Simulation summary

r2SCAN run on ScRh4Ge6 [I-42m] finished: ε″ (interband, 3 eV) = 18, ε″ (interband, 5 eV) = 12
r2SCAN run on LaNi3Al2 [P6/mmm, No. 191] finished: Al 3p electron count per atom (filled states) = 2.3, mean energy of the filled aluminum 3p states measured from the Fermi level = -3.41 eV